{"formula": "Cs2HfBr6", "sg": "R-3m, #166", "xc": "PET-MAD-S 1.6 (machine-learned potential)", "V/N [Å³ per atom]": 36.1}